{"compound": "reaction N2H4* → 2 NH2* on Ir(111) precovered with 1.2 (MeCp) per nm²", "system": "slab cell with a surface area of 1.61 nm²", "method": "harmonic transition-state theory on RPBE//rev-vdW-DF2", "log10 of the forward rate constant in s⁻¹ (200 °C)": 7.9, "log10 of the forward rate constant in s⁻¹ (300 °C)": 8.7, "log10 of the forward rate constant in s⁻¹ (400 °C)": 9.2, "log10 of the backward rate constant in s⁻¹ (300 °C, per site at unit coverages)": 1.9}
{"compound": "SiH4(a) → SiH3(a) + H(a) on the Mo(110) surface with a preadsorbed chlorine density of 8.9 atoms/nm²", "system": "slab cell with a surface area of 1.12 nm²", "method": "harmonic transition-state theory on optB88-vdW//rev-vdW-DF2", "remark": "the same calculation in rev-vdW-DF2 missed its lab check on clean surfaces' barriers; an adsorbed state may be short-lived; it may split as it lands; the layer rearranges into a higher form than its reference, and a lower one may exist; the barrier may be far too high, as the top wasn't joined to the reactant; getting through the layer probably has a higher barrier; no saddle, as the path falls straight to the products", "log10 of the forward rate constant in s⁻¹ (200 °C)": 3.5, "log10 of the forward rate constant in s⁻¹ (300 °C)": 4.6, "log10 of the forward rate constant in s⁻¹ (400 °C)": 5.4}